Computed values

| formula | space group | system | functional | remark | result | experimental value |
|---|---|---|---|---|---|---|
| YNiGe2 | Cmcm | - | r²SCAN | - | bulk modulus B_0 110 GPa | - |
| RbAlS3 | Cc, No. 9 | - | G0W0 from r2SCAN (with r2SCAN's spin-orbit coupling added) | - | theoretical smallest direct gap from G0W0 with spin-orbit coupling 4.89 eV; theoretical offset of the smallest direct gap above the band gap in G0W0 with SOC 0.12 eV | - |
| Au6Cd8Al (2-1-13) surface | R-3, No. 148 | - | r²SCAN | - | E_vac − E_F 4.16 eV | - |
| NbSbO5 (010) surface | C2/c, No. 15 | - | r2SCAN+rVV10 | - | γ_surf 1.12 J m-2 | - |
| Hg4CdSe5 | I-4m2 | - | HSE06 | - | net magnetic moment μ 0.00 μ_B/atom | - |
| Zr3Ru | P4/mmm, No. 123 | - | GGA-PBEsol | - | ω_log 16.3 meV; London magnetic penetration depth of the defect-free crystal 49 nm; intrinsic coherence length ξ_0 248 nm; superconducting gap anisotropy on the Fermi surface 58 %; product λ⟨ω²⟩ of EPC constant and mean square phonon frequency 169 meV² | - |
| Pd2Si (101) surface | I4/mmm, No. 139 | - | r²SCAN | - | E_vac − E_F 4.41 eV | Pd2Si (P-62m): work function = 5.1 eV (approximate mid-value of reported values) |
| YRu2CP | Cmcm, No. 63 | - | r²SCAN | - | net magnetic moment μ 0.00 μ_B/atom | - |
| CdZn4O5 | I-4m2 | (101) surface | r²SCAN | may be polar | γ_surf 1.20 J m-2 | - |
| Al2BiP | I-42d | - | AMSET without the carriers' screening of phonons (r2SCAN's bands fitted to HSE06's, with spin-orbit coupling) | - | μ_h (AMSET, 600 K) 59 cm²/(V s); maximum p-type power factor at 600 K from AMSET 27.1 μW/(cm K²); thermoelectric power from AMSET for 10¹⁹ holes/cm³ at 600 K 386 uV/K; p-type zT_max at 600 K for an assumed κ_lat 0.79; second-best-axis μ_p at 600 K computed with AMSET 52 cm²/(V s); Fröhlich scattering rate for holes in the pristine material at 600 K 37.5 per ps | - |
| Ti3MoAl2 | P-3m1, No. 164 | - | r2SCAN with the coupling to phonons | - | γ (r2SCAN, with SOC correction if any) 6.58 mJ/(mol K²) | - |
| PbTi3N2 | P63/mmc | (0001) surface | r²SCAN | - | E_vac − E_F 4.81 eV | - |
| ordered In0.5Al0.5Sb | P-4m2, No. 115 | - | r2SCAN's bands fitted to HSE06's (with spin-orbit coupling) | - | SOC-included HSE06 gap of the input bands 1.02 eV | - |
| BaCd4Ge2 | Cmmm | (151) surface | r²SCAN | - | E_vac − E_F 3.47 eV | - |
| Sr2IrGa | R3m, No. 160 | - | r2SCAN, for the best-conducting or the mean polarisation | above a zero of ε1 at 1.55 eV that is too damped to count | lowest plasmon energy for the most conductive or the average polarisation 5.71 eV | - |
| Pd2Ga | Pnma | - | r²SCAN | - | net magnetic moment μ 0.00 μ_B/atom | - |